Crystal; Symmetry; Case; Functional; Remark; S (900 K, doping 1e+18 cm⁻³) [uV/K]; S (900 K, doping 1e+19 cm⁻³) [uV/K]; S (900 K, doping 1e+20 cm⁻³) [uV/K]; S (900 K, doping 1e+21 cm⁻³) [uV/K]
rhombohedral Sb2Se3; R-3m; holes; r2SCAN with spin–orbit coupling; The undoped crystal's own electrons and holes change the coefficient by 10 μV/K or more up to 10¹⁸ per cm³ at 300 K, up to 10¹⁹ at 600 K and up to 10²⁰ at 900 K, and the second set's often at heavier doping and lower temperature too. Those values hang on the gap, and on giving electrons and holes the same relaxation time. r2SCAN usually makes a gap too narrow. HSE06 gives these bands a gap of 0.19 eV; 33; 133; 253; 110
Zn4SeS3; R3m, no. 160; hole transport; r2SCAN with spin–orbit coupling; -; 610; 413; 227; 91